First-principles data

With RPBE-D3//r²SCAN+rVV10, we obtain for SiMeCl3 adsorbed on α-quartz SiO2(0001) with 9.7 geminal silanols per nm² (coverage 0.70 per nm², intact) (remark: the same calculation in r2SCAN+rVV10 missed its lab check) an adsorption energy (negative if bound) of -0.33 eV.
With HSE06-D3//r²SCAN+rVV10, we obtain for CHF3 adsorbed on the fluorinated m-HfO2(-111) surface with a surface F density of 18.3 nm⁻² (coverage 0.76 per nm², intact) (remark: not checked against measurements; the surface is metastable, as it has a lower form) an adsorption energy (negative if bound) of -0.28 eV.
Calculations on adsorbed NbCl5 on hydroxylated alpha-Al2O3(0001), 15.3 bridging OH/nm² (coverage 0.73 per nm², intact) with HSE06-D3//r²SCAN+rVV10 (remark: not checked against measurements; a bond of the surface opens) yield an adsorption energy (negative if bound) of -1.48 eV.
Calculations on TiBr4 on an otherwise clean Ru(0001) surface (coverage 0.99 per nm², intact) with r²SCAN+rVV10 (remark: this method missed its lab check; partly dissociated, with a bond stretched by over 18%) yield an adsorption energy (negative if bound) of -4.43 eV.
With r²SCAN+rVV10, we obtain for EtSH adsorbed on Si(100)-(2×1), with one H on each dimer atom (coverage 0.85 per nm², intact) (remark: not checked against measurements) an adsorption energy (negative if bound) of -0.28 eV.
Calculations on Ti(OiPr)4 adsorbed on bare Mo(110) (coverage 0.65 per nm², intact) with rev-vdW-DF2 (remark: the same calculation in r2SCAN+rVV10 missed its lab check) yield an adsorption energy (negative if bound) of -3.15 eV.
With HSE06-D3//r²SCAN+rVV10, we obtain for N2H4 adsorbed on amorphous Si3N4 with 4.3 NH2 and 4.3 NH per nm² (coverage 0.86 per nm², intact) (remark: not checked against measurements; one small patch, and a learned potential made the glass; the surface is metastable, as it has a lower form) an adsorption energy (negative if bound) of -0.84 eV.
With RPA@PBEsol//r²SCAN+rVV10, we obtain for SiMe3(NMe2) adsorbed on TiN(111), with a full layer of NH in the places of the next N (coverage 1.08 per nm², intact) (remark: not checked against measurements; an idealized termination) an adsorption energy (negative if bound) of -0.51 eV.